DFT results

SrAl2(PO4)2F2 in P212121 | r2SCAN + spin-orbit coupling | spin-splitting energy ΔE (VB) 2 meV | spin-orbit-induced spin splitting in the conduction band 0.00 meV
YIr6Ge4 in P-6m2 | r²SCAN | real part ε1 of the complex permittivity for 633 nm light 7.1 | imaginary relative permittivity (2nk) at 633 nm 19
Li2Sb4S7 in P-1 | r2SCAN+rVV10 | formation energy -0.57 eV per atom
Sc3TaMn8 in P1 | r²SCAN | D(EF) with spin-orbit interaction 0.75 per eV per atom | cohesive energy with SOC 3.86 eV per atom
Gd11Y5O24 in C2 | r²SCAN | hole effective mass at 12 degrees from the crystallographic a direction 7.1 m_e | hole effective mass at 12° from the c* axis 7.7 m_e | hole effective mass along the b axis 9.8 m_e
RbRe3Br10 in C2/m | r2SCAN+rVV10 | C11 22.5 GPa | C12 9.4 GPa | C13 10.2 GPa | C22 39.2 GPa | C23 18.1 GPa | C33 21.0 GPa
Co2Al5 in P63/mmc | r²SCAN | C11 251 GPa | C12 90.0 GPa | C13 70.4 GPa | C33 286 GPa | C44 106 GPa
Tl2YAcS4 in P2/m | HSE | calculated band-gap energy 2.24 eV